{"compound": "gallium zinc oxide (amorphous, 1 Ga per 1 Zn)", "system": "Ga atom (bonded to 4 O; 3.62 Å from the defect) at an O vacancy (charge +2; the missing O was bonded to 2 Ga and 1 Zn; nearest metals Ga at 2.7 Å, Ga at 3.2 Å, Ga at 3.3 Å, Zn at 3.4 Å and Ga at 3.5 Å)", "method": "DFT-r2SCAN", "remark": "not checked against measurements; a learned potential made the glass; includes a lasting rearrangement of the glass; without the cell's charged background, about 0.2 eV higher per unit of positive charge; with the core hole its sign may differ", "initial-state Ga 1s core-level binding energy shift relative to the Ga average in the defect-free film [eV]": -0.27, "initial-state Ga 1s core-level binding energy shift relative to the same atom in the defect-free structure [eV]": -0.01}
{"compound": "amorphous Ga-Zn oxide (Ga:Zn = 5:1)", "system": "Ga atom (with a share of the trapped electrons; neighbours O at 1.90, 1.93 and 2.05 Å; nearest metal Ga at 2.49 Å; 1.74 Å from the defect) at an O vacancy (charge 0; the missing O was bonded to 3 Ga; nearest metals Ga at 1.5 Å, Ga at 1.7 Å, Ga at 2.4 Å, Ga at 3.1 Å and Ga at 3.4 Å)", "method": "DFT-r2SCAN", "remark": "not checked against measurements; a learned potential made the glass; with the core hole its sign may differ", "initial-state Ga 1s core-level binding energy shift relative to the Ga average in the defect-free film [eV]": 0.20, "initial-state Ga 1s core-level binding energy shift relative to the same atom in the defect-free structure [eV]": -0.15}
{"compound": "gallium zinc oxide (amorphous, 2 Ga per 1 Zn)", "system": "Ga atom (neighbours O at 1.78, 1.85, 1.86 and 1.90 Å; nearest metal Ga at 2.85 Å), melt-quench model no. 7, without defects", "method": "DFT-r2SCAN", "remark": "not checked against measurements; a learned potential made the glass", "initial-state Ga 1s core-level binding energy shift relative to the Ga average in the defect-free film [eV]": -0.04}
{"compound": "amorphous In-Ga-Zn oxide (In:Ga:Zn = 1:4:1)", "system": "Ga atom (bonded to 4 O; 3.34 Å from the defect) at an O vacancy with one H 2.6 Å away (charge -1; as H on metal; the missing O was bonded to 1 In and 2 Ga; the metals nearest to the vacant site are Ga at 1.4 Å, In at 1.9 Å, Ga at 2.1 Å, Zn at 3.1 Å and Ga at 3.4 Å)", "method": "DFT-r2SCAN", "remark": "not checked against measurements; a learned potential made the glass; metals trap two of the electrons, and in HSE06 such forms are almost never as stable as charge +1; without the cell's charged background, about 0.2 eV higher per unit of positive charge; with the core hole its sign may differ", "initial-state Ga 1s core-level binding energy shift relative to the Ga average in the defect-free film [eV]": -0.16, "initial-state Ga 1s core-level binding energy shift relative to the same atom in the defect-free structure [eV]": -0.08}